Simulation summary

## Nb2VCN2 [Cm]
PBEsol results
phonon-limited resistivity at 300 K: 27.9 μΩ cm

## PtNiCu2Al4 [Pmmm]
PBEsol results
phonon-limited resistivity at 300 K: 10.2 μΩ cm

## RuCo4Al5 [P4/mmm]
PBEsol results
phonon-limited resistivity at 300 K: 7.4 μΩ cm

## Ag2In [Cmcm]
PBEsol results
phonon-limited resistivity at 300 K: 5.8 μΩ cm

## V3Ru [Fm-3m]
r²SCAN results
phonon-limited resistivity at 300 K: 8.2 μΩ cm

## Pd7Zn [Fm-3m], cell parameters taken from Au7Zn
PBEsol results
phonon-limited resistivity at 300 K: 19.3 μΩ cm

## Mg2AuRh [P4/mmm]
r²SCAN results
phonon-limited resistivity at 300 K: 6.2 μΩ cm

## IrPdSi2 [Pmc21]
PBEsol results
phonon-limited resistivity at 300 K: 40.6 μΩ cm

## Ru2IrNi2Al5 [P4mm], under uniaxial strain of +1.5% in the [100] direction
r²SCAN results
phonon-limited resistivity at 300 K: 11.5 μΩ cm

## ScTiSnN [P-6m2]
PBEsol results
phonon-limited resistivity at 300 K: 23.8 μΩ cm

## ScZr3 [P-6m2], on the lattice of YZr3
PBEsol results
phonon-limited resistivity at 300 K: 87.1 μΩ cm

## Sr3InO [Pm-3m]
PBEsol results
phonon-limited resistivity at 300 K: 99.5 μΩ cm

## Sc2AuGa3 [P3m1]
PBEsol results
phonon-limited resistivity at 300 K: 31.6 μΩ cm

## ZrTiNbN3 [P312]
PBEsol results
phonon-limited resistivity at 300 K: 34.4 μΩ cm

## Zn4RhNi [I4/mmm]
r²SCAN results
phonon-limited resistivity at 300 K: 8.4 μΩ cm

## CoAlSi [F-43m]
PBEsol results
phonon-limited resistivity at 300 K: 15.6 μΩ cm